Computed values

anatase TiO2 (I41/amd) with F on 1.56% of the O sites (9.1×10²⁰ cm⁻³), periodic array of neutral dopants, at the undoped r2SCAN lattice, no spin-orbit coupling
functional: TASK on r²SCAN geometries
remark: not checked against measurements
computed band gap of the undoped host: 2.990 eV

C-type Y2O3, Al_Y-N_O complex, charge +2, spin 1/2, on the Y site with 6 O at a mean 2.28 Å, about C1 symmetry, nucleus: O with 1 Al at 1.81 Å and 3 Y at 2.30 to 2.45 Å, 2.73 Å from the atom with the most spin
functional: r²SCAN on HSE06 geometries
remark: in a test radical the isotropic part was over 25% off the all-electron value
isotropic ¹⁷O hyperfine coupling a: -4.98 MHz
axial ¹⁷O hyperfine coupling b (A∥ = a + 2b): -2.80 MHz